First-principles data

Within LDA, Ga₃PAs₂ (Cmc2₁) (remark: doubtful: it includes the strain energy of another functional's geometry) is found to have a formation energy of -0.33 eV per atom.
Within r²SCAN, Sn₂PbSi (P3m1) is found to have a formation energy of 0.21 eV per atom.
Within BEEF-vdW, CsKSbH (P3m1) is found to have a formation energy of -0.28 eV per atom.
Within SCAN, Cd₃SbCl₃ (Pm) (remark: doubtful: it includes the strain energy of another functional's geometry) is found to have a formation energy of -0.81 eV per atom.
ScPtCu (Cmcm) was studied in r²SCAN, where its formation energy equals -0.88 eV per atom.
MgCd₃Se₄ (P4̄3m) was studied in r²SCAN, where its formation energy equals -0.93 eV per atom.
Within r²SCAN, gallium niobate (C2/m) is found to have a formation energy of -2.57 eV per atom.
Within SevenNet-l3i5 (machine-learned potential), KGaSnSeS₃ (P1) is found to have a formation energy of -0.73 eV per atom.
Within LDA, RhCu₂ (C2/m) is found to have a formation energy of 0.10 eV per atom.
Ca₂AlTaO₆ (Fm3̄m) was studied in r2SCAN+D3(BJ), where its formation energy equals -3.36 eV per atom.
LaRhAsF (P4/nmm) was studied in GGA-PBEsol, where its formation energy equals -2.06 eV per atom.
Within MACE-MPA-0 (machine-learned potential), Ca₂Pd₃Sb (R3̄m) is found to have a formation energy of -0.81 eV per atom.
Within HSE, Hf2PtNiGe2 (R3m) is found to have a formation energy of -0.97 eV per atom.
SnSi₂Ge (Imm2) was studied in GGA-PBEsol, where its formation energy equals 0.12 eV per atom.
MgHfSiO₅ (Cc) was studied in r²SCAN, where its formation energy equals -3.27 eV per atom.
AlGaTe₃ (Cmc2₁) was studied in HSE06+D3(BJ), where its formation energy equals -0.43 eV per atom.
VNi₂Ga (Fm3̄m) was studied in LDA, where its formation energy equals -0.33 eV per atom.
Within r2SCAN+SOC, Y3GaAl2N6 (P3m1) is found to have a formation energy of -1.27 eV per atom.
Within SevenNet-l3i5 (machine-learned potential), TiCu₂ (Cmcm) is found to have a formation energy of -0.13 eV per atom.
Rb₂SnHg₂Te₄ (C2/m) was studied in r2SCAN+SOC, where its formation energy equals -0.61 eV per atom.
FePdP (P4/nmm) was studied in LAK (remark: doubtful: it includes the strain energy of another functional's geometry), where its formation energy equals -0.17 eV per atom.
Within LDA, VWCN (Pm) (remark: doubtful: it includes the strain energy of another functional's geometry) is found to have a formation energy of -0.79 eV per atom.
CrAu5 (Pmmm) was studied in r²SCAN, where its formation energy equals -0.06 eV per atom.
Within r²SCAN, Ca₂Pt₂Ga (Immm) is found to have a formation energy of -1.03 eV per atom.